First-principles data

At the GGA-PBEsol level, Ag7Al (space group Fm-3m) shows a density of states within about 0.2 eV of the Fermi level of 0.209 states/eV per atom.
According to rVV10, PtZrMoSe6 (space group P3m1) has a density of states within about 0.2 eV of the Fermi level of 0.293 states/eV per atom.
At the GGA-PBEsol level, Sc3Pd2Al3Ga (space group P-6) shows a density of states within about 0.2 eV of the Fermi level of 0.584 states/eV per atom.
According to r²SCAN, LaLuCu2O5 (space group Cm) ([010] axis strained uniaxially by +3.6%) has a density of states within about 0.2 eV of the Fermi level of 0.256 states/eV per atom, an energy relative to the unstrained cell of 8.186 meV/atom and a uniaxial stress, positive in tension of 5.429 GPa.
At the vdW-DF-C09 level, TiTaCo2Al4 (space group Pmm2) (+0.75% biaxial strain in the (010) plane) shows a density of states within about 0.2 eV of the Fermi level of 0.424 states/eV per atom.
At the GGA-PBEsol level, Zr5MoSi4 (space group P4/m) shows a density of states within about 0.2 eV of the Fermi level of 0.469 states/eV per atom.
According to LAK, AcAgSeO6 (space group P312) has a density of states within about 0.2 eV of the Fermi level of 0.881 states/eV per atom.
At the r²SCAN level, InGa3BAs5 (space group R3m) (under an applied pressure of 6 GPa) shows a density of states within about 0.2 eV of the Fermi level of 0.025 states/eV per atom.
At the r²SCAN level, In (space group Pa-3) shows a density of states within about 0.2 eV of the Fermi level of 0.433 states/eV per atom.
According to HSE, niobium hemicarbide (space group P-3m1) has a density of states within about 0.2 eV of the Fermi level of 0.231 states/eV per atom and a mean Fermi velocity of 3.886 10⁵ m/s.
According to DFT-LDA, Cd3SiO (space group Imma) (in the unit cell of Ca3SiO) has a density of states within about 0.2 eV of the Fermi level of 0.211 states/eV per atom.
At the DFT-LDA level, Ta8Cr (space group I4/mmm) shows a density of states within about 0.2 eV of the Fermi level of 1.207 states/eV per atom.
According to r2SCAN+rVV10, 3R-tantalum carbosulfide (space group R-3m) ((0001) in-plane biaxial strain of +3%) has a density of states within about 0.2 eV of the Fermi level of 0.270 states/eV per atom.
According to SCAN, Ni2CuIn2 (space group P-3m1) has a density of states within about 0.2 eV of the Fermi level of 0.582 states/eV per atom.
According to r²SCAN, MnCo2Al (space group Fm-3m) (-0.75% biaxial strain in the (001) plane) has a density of states within about 0.2 eV of the Fermi level of 0.660 states/eV per atom, a mean Fermi velocity of 2.238 10⁵ m/s, a spin polarisation near the Fermi level of -7.09 % and a largest spin moment on one atom of 3.094 μB.
At the r2SCAN+rVV10 level, NbPt2Se3Te3 (space group Cm) (at 4 GPa) (remark: doubtful: the average over energy may be far from the value at the Fermi level itself, and can even change the other way) shows a density of states within about 0.2 eV of the Fermi level of 0.476 states/eV per atom.